First-principles data

WC in P-6m2, #187, vacancy-mediated migration of bismuth, substituting for C, as a complex with a vacant C site by RPBE on r2SCAN geometries (remark: not checked against measurements; activation energies built on it missed their lab check) -> barrier to migration parallel to the (001) plane 4.03 eV, upper limit on the migration energy for diffusion in all three dimensions 5.12 eV, maximum saddle-point energy of the dopant-moving jumps, with the lowest dopant–vacancy pair as zero 4.03 eV